{"compound": "ordered KBr0.75Cl0.25", "space_group": "Imm2, orthorhombic", "method": "MS0", "volume [Å3/atom]": 43.6}
{"compound": "AlPd2Y", "space_group": "P4/mmm, tetragonal", "method": "HSE06", "calculated energy band gap [eV]": 0.00}
{"compound": "MoTa4", "space_group": "R-3m, rhombohedral", "system": "+2.25% uniaxial strain along [11-20], other dimensions held", "method": "PBEsol", "remark": "without LO-TO splitting", "maximum zone-center phonon frequency (no LO-TO splitting) [1/cm]": 201}
{"compound": "CGaMo2", "space_group": "R3m, rhombohedral", "method": "rev-vdW-DF2", "volume [Å3/atom]": 13.1}
{"compound": "Ni6Ga4AlSn", "space_group": "I4/mmm", "method": "PBEsol", "volume [Å3/atom]": 12.4}
{"compound": "ordered InP0.25Sb0.75", "space_group": "R3m, rhombohedral", "system": "-4.5% biaxial strain in the (0001) plane", "method": "r2SCAN", "near-Fermi-level density of states (DOS, window half-width ≈ 0.2 eV) [states/eV per atom]": 0.033, "E(ε) − E(0) [meV per atom]": 44.29, "average of the two in-plane principal stresses (tension taken as positive) [GPa]": -5.098}
{"compound": "ordered Cd0.25Mg0.75S", "space_group": "Pmm2, orthorhombic", "method": "PBEsol", "remark": "without LO-TO splitting", "maximum zone-center phonon frequency (no LO-TO splitting) [1/cm]": 354}
{"compound": "2H-NbSe2", "space_group": "P63/mmc", "system": "+3% biaxial strain in the (0001) plane", "method": "GFN1-xTB (tight binding)", "lowest zone-center optical phonon frequency (negative if imaginary) [1/cm]": -45.04}
{"compound": "GeRu3SiZn", "space_group": "I4/mmm, tetragonal", "method": "PET-OMat-S (machine-learned potential)", "remark": "without LO-TO splitting", "maximum zone-center phonon frequency (no LO-TO splitting) [1/cm]": 302}
{"compound": "Mo2Si6Zr", "space_group": "C222, orthorhombic", "method": "r2SCAN+rVV10", "volume [Å3/atom]": 14.3}
{"compound": "GaAlB2N4", "space_group": "R3m", "system": "at 9 GPa", "method": "PET-OMAD-S (machine-learned potential)", "directionally averaged lattice thermal conductivity κ_L at 300 K [W/(m·K)]": 60.03, "κ_L perpendicular to c at 300 K [W/(m·K)]": 76.83, "average κ_L at 300 K (isotopically pure) [W/(m·K)]": 63.72}
{"compound": "F8InPd2", "space_group": "C2/m, monoclinic", "system": "+0.5% uniaxial strain along [010]", "method": "PBEsol", "near-Fermi-level density of states (DOS, window half-width ≈ 0.4 eV) [states/eV per atom]": 0.268, "E(ε) − E(0) [meV per atom]": 0.058, "σ_uniaxial (tensile > 0) [GPa]": 0.571}
{"compound": "LiNbSe3", "space_group": "R3c", "method": "HSE06", "Γ-point frequency of the computational cell's topmost phonon branch [1/cm]": 319.8}
{"compound": "ordered Sn0.5Ge0.5", "space_group": "P-6m2, hexagonal", "method": "optPBE-vdW", "volume [Å3/atom]": 30.3}
{"compound": "CaFH3K2", "space_group": "Immm, orthorhombic", "system": "-1% biaxial strain in the (001) plane", "method": "r2SCAN", "calculated smallest direct gap [eV]": 3.849}
{"compound": "zinc blende BiGa", "space_group": "F-43m, cubic", "method": "PET-OMAD-S (machine-learned potential)", "bulk modulus B_0 [GPa]": 39}
{"compound": "CdHgZn4Te6", "space_group": "P3m1", "method": "PBEsol", "lowest zone-center optical phonon frequency (negative if imaginary) [1/cm]": 18.37}
{"compound": "ZnCdSSe", "space_group": "Cm", "method": "vdW-DF2", "volume [Å3/atom]": 26.8}
{"compound": "3R-NbS2", "space_group": "R3m, rhombohedral", "system": "+1% biaxial strain in the (0001) plane", "method": "HSE06+D3(BJ)", "calculated energy band gap [eV]": 0.00, "measured": "unstrained NbS2 (2H, P63/mmc): band gap = 0 eV (a metal, no gap)"}
{"compound": "CuGaSe3Zn", "space_group": "Cm, monoclinic", "method": "PET-MAD-S 1.6 (machine-learned potential)", "E_form [eV per atom]": -0.66}
{"compound": "cubic FeSbV", "system": "-2.4% biaxial strain in the (001) plane", "method": "PBEsol", "E(ε) − E(0) [meV per atom]": 20.30, "average of the two in-plane principal stresses (tension taken as positive) [GPa]": -8.896}
{"compound": "B2HfW", "space_group": "Amm2, orthorhombic", "method": "PBEsol", "E_form [eV per atom]": -0.72}
{"compound": "rhombohedral Bi2Te3", "space_group": "R-3m", "system": "-1.5% uniaxial strain along [11-20]", "method": "r2SCAN+rVV10", "E(ε) − E(0) [meV per atom]": 1.275, "σ_uniaxial (tensile > 0) [GPa]": -0.783}
{"compound": "K3Tl2InO6", "space_group": "C2/m", "method": "PBEsol", "remark": "without LO-TO splitting", "maximum zone-center phonon frequency (no LO-TO splitting) [1/cm]": 440}
{"compound": "ZrAlZn", "space_group": "I4mm", "method": "PET-MAD-S 1.6 (machine-learned potential)", "bulk modulus B_0 [GPa]": 98}
{"compound": "As2La3Se", "space_group": "Immm, orthorhombic", "method": "PBEsol", "lowest zone-center optical phonon frequency (negative if imaginary) [1/cm]": 85.35}
{"compound": "stannite Cu2S4SnZn", "system": "-1.5% uniaxial strain along [100]", "method": "LDA", "E(ε) − E(0) [meV per atom]": 0.752, "σ_uniaxial (tensile > 0) [GPa]": -0.827}
{"compound": "Hf3In", "space_group": "Fmmm, orthorhombic", "method": "r2SCAN+D3(BJ)-ATM", "remark": "doubtful: the average over energy may be far from the value at the Fermi level itself, and can even change the other way", "near-Fermi-level density of states (DOS, window half-width ≈ 0.4 eV) [states/eV per atom]": 0.762}
{"compound": "AuMg4", "space_group": "I4/mmm, tetragonal", "method": "r2SCAN", "remark": "without LO-TO splitting", "maximum zone-center phonon frequency (no LO-TO splitting) [1/cm]": 279}
{"compound": "TiSi2-type Ge2Ti", "method": "PBEsol+DMFT", "largest local d moment surviving at long times in the paramagnet [μB]": 0.067, "largest unscreened (instantaneous) d-shell local moment [μB]": 1.637, "m*/m_band": 1.113}
{"compound": "wurtzite InSb", "space_group": "P6_3mc, hexagonal", "system": "+4.5% shear strain between [0001] and [1-100]", "method": "PBEsol", "E(ε) − E(0) [meV per atom]": 3.454, "σ_shear [GPa]": 0.721}
{"compound": "Ge3PtSr", "space_group": "I4mm, tetragonal", "method": "SOGGA", "volume [Å3/atom]": 20.0}